| compound | system | functional | remark | energy of adsorption before reaction, with negative values for bound states [eV] |
|---|---|---|---|---|
| α-cristobalite SiO2(101) with single silanols (one OH per surface Si) at 4.9 per nm² | reaction O-AlMeCl* + OH → O-AlCl(OH)* + Me (ligand's substitution by a radical; following O-H* + AlMe2Cl → O-AlMeCl* + CH4; the grafted Al is bonded to one O and one OH of the surface), A = 1.63 nm² per surface cell | r2SCAN+rVV10 | not checked against measurements; the surface has already gained unpaired spins | -1.61 |